Computed values

Crystal; Space group; Method; Result
Rb3EuF6; R-3m, rhombohedral; r²SCAN shifted to the HSE06 gap; "onset of direct absorption at 1 per μm 5.33 eV; theoretical onset above band gap 0.04 eV; onset of direct absorption at 10 per μm 8.40 eV; direct absorption at 589 nm 0.00 per μm; efficiency of an ideal solar cell 0.5 μm thick by direct absorption 0.0 %"
Ni15CuGe4; P4/mmm; r2SCAN meta-GGA; "mean Bader basin volume (Ni) 10.7 Å³; mean Bader basin volume (Cu) 10.6 Å³; mean Bader basin volume (Ge) 12.3 Å³"
ordered Na2Cd0.5Zn0.5Si2O6; C2, monoclinic; HSE06 hybrid DFT; "theoretical least direct gap 5.40 eV; theoretical band gap with spin-orbit coupling 5.23 eV"
Tl2SrF8; C2/m, monoclinic; r2SCAN meta-GGA; formation energy -2.64 eV/atom
LiScGa2Cl6; P21/c, monoclinic; r²SCAN shifted to the HSE06 gap; "refractive index at long wavelengths 1.97; electronic permittivity 3.89; refractive index at 589 nm 2.04; birefringence at long wavelengths 0.015; birefringence at 589 nm 0.019; Abbe number 21"
AgC3O4N; Pbca, orthorhombic; HSE06 hybrid DFT; "theoretical least direct gap 2.46 eV; theoretical band gap with spin-orbit coupling 2.44 eV"
ScZr5N4; C2/m, monoclinic; r2SCAN meta-GGA; "interband ε2 (0.5 eV) 38; interband ε2 (0.75 eV) 30; interband ε2 (1 eV) 27; interband ε2 (1.25 eV) 22; interband ε2 (1.5 eV) 21; interband ε2 (2 eV) 16"
PbLuCuS3; Cmcm, orthorhombic; r²SCAN shifted to the HSE06 gap + SOC; "refractive index at long wavelengths 2.96; electronic permittivity 8.75; refractive index at 589 nm 3.38; birefringence at long wavelengths 0.135; birefringence at 589 nm 0.201; onset of direct absorption at 1 per μm 2.38 eV"
Na2Sb(SO4)F3; Cmce; r2SCAN meta-GGA; mean electron effective mass 2.60 m_e
CaLaPd4In2; P-6m2, hexagonal; r2SCAN meta-GGA; bulk modulus 78 GPa
C9H6O3W; P21/m, monoclinic; r²SCAN+rVV10; distance to the next valence band 0.00 eV
Nb2Mo4Al3C3; C2/c, monoclinic; r2SCAN meta-GGA; states at the Fermi level 0.63 per eV per atom